DFT results

1. otherwise H-terminated Si(001)-2×1, band of the bend of GeH bonded to three Si (2 modes per cell) at the reacting site after the step Cl* + H* → HCl(g) (with one atom from each of two neighbouring top atoms that aren't dimerised (SiH-Cl and GeH-H); each site atom also has an outer H), 2.4 nm² cell: r2SCAN+rVV10 (remark: the product may have lower forms) harmonic wave number of the lowest-energy mode in the band 561 cm-1, highest harmonic frequency in the band 570 cm-1
2. amorphous SiO2 with 4.1 OH per nm², band of the skeletal bend at N bonded to two C and Hf (mixed with the skeletal bend at Hf bonded to two N and two O; 2 modes per cell) at the reacting site after the step O-H* + O-Hf(NEtMe)3* → (O)2Hf(NEtMe)2* + HNEtMe (earlier: Hf(NEtMe)4 binds at O-H and loses NEtMe as HNEtMe), 1.5 nm² cell: r2SCAN+rVV10 (remark: such values missed their lab check in r2SCAN+rVV10; one small patch, and a learned potential made the glass; the product may have lower forms) harmonic wave number of the lowest-energy mode in the band 428 cm-1, highest harmonic frequency in the band 435 cm-1, harmonic IR band position for out-of-plane polarization 435 cm-1, harmonic vibrational frequency (E ∥ surface) 430 cm-1